First-principles data

r²SCAN+rVV10 run on amorphous InGaZnO4 with a surface OH density of 6.9 nm⁻², reaction O-H* + Si2H6 → O-SiH3* + SiH4 (first ligand exchange), in-plane supercell area of 1.16 nm² (remark: not checked against measurements; one patch of a glass that a learned potential made) finished: energy change on reactant adsorption (adsorbed minus separated) = -0.55 eV, reaction energy after byproduct desorption, relative to the separated reactants = -1.10 eV, final-state energy with the by-product desorbed, referenced to the isolated reactants (best site found) = -1.19 eV, ΔE_rxn from separated reactants to products still adsorbed on the surface = -1.48 eV, desorption energy of the gaseous byproduct = 0.38 eV
rev-vdW-DF2//r²SCAN+rVV10 run on adsorbate-free Cu(111), reaction SiHMe3 → SiMe3* + H* (dissociative adsorption), A = 0.88 nm² per surface cell (remark: not checked against measurements) finished: energy of adsorption before reaction, with negative values for bound states = -0.51 eV, reaction energy relative to the separated reactants = -0.69 eV
HSE06-D3(BJ)//r²SCAN+rVV10 with a CCSD(T) cluster correction run on α-cristobalite SiO2(101) at a hydroxyl coverage of 4.9 nm⁻² (one OH per silanol Si), reaction O-SiCl3* + N2H4 → O-SiCl2(NHNH2)* + HCl (co-reactant's ligand exchange; following O-H* + SiCl4 → O-SiCl3* + HCl; the grafted Si is bonded to one O of the surface), in-plane supercell area of 1.63 nm² (remark: not checked against measurements) finished: energy change on reactant adsorption (adsorbed minus separated) = -0.99 eV, reaction energy after byproduct desorption, relative to the separated reactants = 0.02 eV, ΔE_rxn from separated reactants to products still adsorbed on the surface = -0.35 eV, desorption energy of the gaseous byproduct = 0.37 eV
RPBE//r²SCAN+rVV10 run on bare GaAs(110), reaction N2H4 → NHNH2* + H* (dissociative adsorption), 1.35 nm² cell (remark: not checked against measurements) finished: energy of adsorption before reaction, with negative values for bound states = -0.70 eV, reaction energy relative to the separated reactants = 0.36 eV